First-principles data

Calculations on the reaction Mo(CO)6 → Mo(CO)5* + CO at a full inhibitor layer of 1,2,4-triazole (bound by triazole + OH* → C2H2N3* + H2O; 3.4 per nm²), less one molecule per cell, on a-SiO2 with an OH site density of 4.1 sites/nm² (lateral cell area: 1.45 nm²) with r2SCAN+rVV10 (remark: one patch of a glass that a learned potential made; the slab has a lower form) yield a reacting Mo···O separation at the transition state of 3.06 angstrom and a reacting Mo···C separation at the transition state of 3.39 angstrom.